## MoGeAs (C2/m)
Boltzmann equation in the hybrid HSE06 results
remark: without scattering by electrons
κ_L anisotropy (max/min) at 300 K from the HSE06 phonon BTE: 1.41
lowest directional lattice thermal conductivity at 300 K from the Boltzmann transport equation with HSE06: 9.78 W m⁻¹ K⁻¹
average lattice thermal conductivity at 300 K (HSE06): 12.3 W m⁻¹ K⁻¹

## Ba2CuMoO6 (I4/mmm)
Boltzmann equation in the hybrid HSE06 results
remark: without scattering by spins
κ_L anisotropy (max/min) at 300 K from the HSE06 phonon BTE: 1.83
lowest directional lattice thermal conductivity at 300 K from the Boltzmann transport equation with HSE06: 2.75 W m⁻¹ K⁻¹
average lattice thermal conductivity at 300 K (HSE06): 4.27 W m⁻¹ K⁻¹

## BaSr3Ti4O12 (I4mm)
Boltzmann equation in the hybrid HSE06 results
κ_L anisotropy (max/min) at 300 K from the HSE06 phonon BTE: 1.63
lowest directional lattice thermal conductivity at 300 K from the Boltzmann transport equation with HSE06: 2.96 W m⁻¹ K⁻¹
mode-averaged relative phonon linewidth ⟨Γ/ω⟩ (HSE06 + BTE, 300 K): 6.19 %
average κ_L at 300 K (HSE06, BTE): 4.19 W m⁻¹ K⁻¹
isotropically averaged κ_ph for 20 nm grains at 300 K at the HSE06 level: 3.6 W m⁻¹ K⁻¹

## Eu2BN2Br (R-3m)
Boltzmann equation in the hybrid HSE06 results
remark: without scattering by spins
κ_L anisotropy (max/min) at 300 K from the HSE06 phonon BTE: 2.02
lowest directional lattice thermal conductivity at 300 K from the Boltzmann transport equation with HSE06: 2.81 W m⁻¹ K⁻¹
average lattice thermal conductivity at 300 K (HSE06): 4.7 W m⁻¹ K⁻¹

## VS (P63/mmc)
Boltzmann equation in the hybrid HSE06 results
remark: without scattering by spins
κ_L anisotropy (max/min) at 300 K from the HSE06 phonon BTE: 1.13
lowest directional lattice thermal conductivity at 300 K from the Boltzmann transport equation with HSE06: 24.04 W m⁻¹ K⁻¹
average lattice thermal conductivity at 300 K (HSE06): 25.1 W m⁻¹ K⁻¹